Simulation summary

Crystal, Space group, System, Functional, Result
tetragonal BaO2, I4/mmm, (001) in-plane biaxial strain of +2.4%, WC, calculated band gap 2.03 eV
beta-Sn, I41/amd, at 3 GPa, DFT-r2SCAN, "density of states within about 0.2 eV of the Fermi level 0.419 states/eV per atom; mean Fermi velocity 13.79 10⁵ m/s; Drude plasma energy (mean over directions) 9.307 eV; Drude plasma energy (in the basal plane) 9.507 eV; Drude plasma energy (along c) 8.895 eV; resistivity times mean free path, ρλ (mean over directions) 8.443 10⁻¹⁶ Ω m²"